DFT results

| Formula | Symmetry | Case | Theory | Result | expt. |
|---|---|---|---|---|---|
| Hf4GaO8 | F-43m | - | DFT (r2SCAN) | density of states within about 0.4 eV of the Fermi level 0.229 states/eV per atom | - |
| stannite Cu2ZnGeSe4 | I-42m | +1% biaxial strain in the (100) plane | hybrid DFT (HSE06) | computed band gap 0.83 eV | unstrained Cu2ZnGeSe4 (phase not stated): band gap 1.63 eV (direct) |
| La4CuAg2In | R-3m | - | BEEF-vdW | computed band gap 0.00 eV | - |
| cubic double perovskite strontium aluminum niobate | - | - | hybrid DFT (HSE06) | computed band gap 4.61 eV | - |
| Al2B3P4As | R3m, #160 | - | DFT (r2SCAN) | computed band gap 0.76 eV | - |
| tin dioxide | C2/m, #12 | - | PBEsol+D3 | computed band gap 1.34 eV | SnO2 (P42/mnm): band gap 3.5 eV (approximate) |
| AlCo4Mn2Ge | P4/mmm, #123 | - | DFT (r2SCAN) | net moment 1.14 μB per atom | - |
| CrV2S4Se2 | P3m1, #156 | biaxially strained by +2.25% in the (0001) plane | rev-vdW-DF2 | net moment 0.16 μB per atom | - |